KLaO₂ (0001) on top of MgF₂ (100), coincidence cell 3 by r2SCAN+rVV10 with HSE06 band edges → valence band discontinuity ΔEv (positive if higher in KLaO₂) 8.39 eV, conduction band discontinuity ΔEc (positive if higher in KLaO₂) 3.89 eV
film of Bi₂SiO₅ (100) on ZnO (11-20) by r2SCAN+rVV10 → ideal work of separation 2.21 J/m^2, shortest nearest-neighbour distance across the interface 1.95 angstrom, interface dipole potential 0.512 eV
film of cubic GeTe (111) on As₂Te₃ (001) by r2SCAN+rVV10 → ideal work of separation 0.491 J/m^2, shortest nearest-neighbour distance across the interface 2.80 angstrom, interface dipole potential 0.394 eV
Ti₆Zn₅In (Immm) by r²SCAN → mean atomic volume 16.0 A^3/atom
P4/mmm MnIr(112) on P21/c Ca3WO6(010) by r2SCAN+rVV10 → shortest nearest-neighbour distance across the interface 1.82 angstrom, interface dipole potential 0.350 eV
film of Ba₂PbO₄ (001) on Bi₁₂SiO₂₀ (100) by r2SCAN+rVV10 → ideal work of separation 0.980 J/m^2, shortest nearest-neighbour distance across the interface 2.15 angstrom, interface dipole potential -2.04 eV
Al₀.₆₂₅Ga₀.₃₇₅As/In₀.₂₅Al₀.₇₅P heterojunction, (001) orientation, at the in-plane lattice constant of GaAs by HSE06+SOC → conduction band discontinuity ΔEc (positive if higher in In₀.₂₅Al₀.₇₅P) -0.401 eV, valence band discontinuity ΔEv (positive if higher in Al₀.₆₂₅Ga₀.₃₇₅As) 0.496 eV, computed Eg(Al₀.₆₂₅Ga₀.₃₇₅As) 1.95 eV, computed Eg(In₀.₂₅Al₀.₇₅P) 2.05 eV
2D heterostructure Bi₂Te₂Se/PtSSe by r2SCAN+rVV10 → areal binding energy 14.6 meV/Å², d_int 3.52 angstrom, interface dipole energy -0.0705 eV
C-terminated Ti₃AlC (001) (antiperovskite structure)/TiAl (101) interface by r2SCAN+rVV10 → ideal work of separation 3.43 J/m^2, min(W_sep, 2γ_metal) 3.43 J/m^2, θc 47.5 deg, metal–substrate distance 1.96 angstrom
Pd (110)/CuCl (110) stack by r2SCAN+rVV10 with HSE06 band edges (remark: this method failed a lab check: a barrier's change between two metals on one substrate) → Ec − EF at the interface 1.46 eV, EF − Ev at the interface 0.902 eV
K₂Te (110) on top of GaAs (110) by r2SCAN+rVV10 with HSE06 band edges → valence band discontinuity ΔEv (positive if higher in K₂Te) -1.53 eV, conduction band discontinuity ΔEc (positive if higher in K₂Te) -0.0517 eV
film of Al (111) on BiSe₂ (100) by r2SCAN+rVV10 (remark: this method failed a lab check: work of separation) → ideal work of separation 1.05 J/m^2
Fm-3m TiC(100) on P2/c MgWO4(010) by r2SCAN+rVV10 → shortest nearest-neighbour distance across the interface 2.34 angstrom, interface dipole potential 0.665 eV
Fm-3m Pt(110) on I4/mmm WSi2(110), fit 4 by r2SCAN+rVV10 → ideal work of separation 4.94 J/m^2, shortest nearest-neighbour distance across the interface 2.27 angstrom, contact potential difference Φ(Pt) − Φ(WSi₂) 1.14 eV
Mo3Nb on amorphous ZrO2 by r²SCAN (remark: a learned potential made the glass; this method failed a lab check: effective work function on HfO₂) → EWF 3.96 eV
AlLu on top of a-ZrO₂ by r2SCAN with HSE06 band edges (remark: a learned potential made the glass; doubtful) → EF − Ev at the interface 4.33 eV